Calculated properties

Formula, Symmetry, Case, Method, Surface formation energy [J m⁻²]
LiBi4S7, P1, (110) surface, r2SCAN+rVV10, 0.41
strontium tin arsenide (SrSn5As4), "P2/m, No. 10", (001) facet, r²SCAN, 0.24